According to LDA, substitutional Cu on the Ir site in cubic Ti6IrPd in Pm-3 (sublattice concentration 1/4) has an average DOS within approximately ±0.4 eV of the Fermi level of 1.380 states/eV per atom.

At the PBEsol level, Au substituting for Pt (site 1 of 2) in CrPt4 in C2/m (1 in 24) shows a ΔE_sub of 0.48 eV.

At the AM05 level, a neutral Ge-on-Sn antisite defect in orthorhombic Hf2SnGeO8 in Pmmm (48-site supercell, all Δμ = 0 relative to the elemental phases) (remark: doubtful: it includes the strain energy of another functional's geometry) shows a formation energy of 0.09 eV.

At the PBEsol level, orthorhombic CsKCdPb in Ama2 shows a calculated max. energy gap near E_F of 0.269 eV and a calculated HOMO-LUMO gap of 0.269 eV.

According to r²SCAN, Sn substituting for Ge in BaMgAgGe2 in I-4m2 (1 in 10) has a length of lattice vector a of 4.609 Å, a unit cell dimension c of 11.33 Å, an average bond length at the dopant site (5 nearest neighbors) of 2.840 Å and a lattice volume change on a per-atom basis of 1.863 %.

At the HISS level, the (101) facet of tetragonal Ta2Rh2In in I4/mmm (9.3 Å slab) (remark: doubtful: it includes the strain energy of another functional's geometry) shows a surface energy of 2.61 J/m^2.

According to PBEsol+D3(BJ), monoclinic MgCd2Zn3Te6 in Cm has a calculated max. energy gap near E_F of 0.855 eV and a calculated HOMO-LUMO gap of 0.855 eV.

At the HSE06 level, substitutional As on the Sn site in orthorhombic Ag2La4HgSn in Pmmm (sublattice concentration 1/4) shows an average DOS within approximately ±0.4 eV of the Fermi level of 0.727 states/eV per atom.

At the PBEsol level, monoclinic IrRh5Co8 in C2 shows an average volume per atom of 11.9 Å³ per atom.

At the r²SCAN level, the (111) facet of cubic Na in Im-3m (9.6 Å slab) shows a surface energy of 0.27 J/m^2. Measurements on Na (bcc, Im-3m) find a mean surface energy of 0.273 J/m² (polycrystal, ultrasonic measurement).

At the LDA level, the (100) facet of orthorhombic K3H2F in Immm (3.9 Å slab) (remark: doubtful: it includes the strain energy of another functional's geometry) shows a surface energy of 0.36 J/m^2.

According to HISS, the (101) surface of Mg4ZnIn5 in P4/mmm (9.4 Å film) has a calculated bandgap of 0.00 eV.

According to r²SCAN+rVV10, a neutral Ni vacancy (next to 5 Ni and 7 Pt) in Pt7Ni5 in P2/m (24-atom cell) has an average DOS within approximately ±0.4 eV of the Fermi level of 0.997 states/eV per atom, a spin polarisation of the electronic states near the Fermi level of -42.96 %, a net spin magnetic moment per cell of 12.96 Bohr magnetons and a maximum atom-resolved spin moment of 1.078 Bohr magnetons.

According to HSE03, PdAu in C2/m (remark: doubtful: the average over energy may be far from the value at the Fermi level itself, and can even change the other way) has an average DOS within approximately ±0.4 eV of the Fermi level of 0.562 states/eV per atom.

At the PBEsol+U level, Ni2GeO4 in Fd-3m shows a maximum atom-resolved spin moment of 1.792 Bohr magnetons. Experiment gives it an ordered moment of 2.2 μB (spinel, for Ni, neutron diffraction).

At the r²SCAN level, tetragonal Ge2C in I-4m2 shows a length of lattice vector a of 3.481 Å, a unit cell dimension c of 14.94 Å, a D_calc of 5.771 g/cc, an average distance from each atom to its closest neighbor of 2.099 Å and a shortest interatomic distance d_min of 2.045 Å.

At the HSE06 level, the (101) facet of tetragonal SrCa2Au3 in P4/mmm (3.4 Å slab) shows a calculated bandgap of 0.00 eV.

According to EAM (force field), CoPt3Ni3 in R3m has a softest optical mode frequency at q = 0 (negative if unstable) of 36.13 cm-1.

At the HSE06+D3 level, a sheet of Na2H6PtO6 in P-3 (2 layers) shows a VBM depth below vacuum of 5.90 eV.

According to r²SCAN, a neutral missing H atom in monoclinic Na2HOBr in P2_1/m (30-site supercell, all Δμ = 0 relative to the elemental phases) has a formation energy of 2.84 eV.

At the r²SCAN+D4 level, the (100) facet of tetragonal La5GaSe4 in I4/m (19.2 Å slab) shows an E_vac − E_F of 2.48 eV.

At the HSE06 level, a neutral missing F atom (site 3 of 3) in monoclinic CrF5 in C2/c (Cr-rich case, periodic cell with 36 atoms) (remark: doubtful: it includes the strain energy of another functional's geometry) shows a formation energy of -2.63 eV.

At the r²SCAN level, the (010) facet of orthorhombic Mg2Pt3Al in Cmmm (6.2 Å slab) shows a surface energy of 1.69 J/m^2.

At the r²SCAN level, the (100) facet of tetragonal HfGeSe in P4/nmm (11.1 Å slab) shows an EA of 4.38 eV.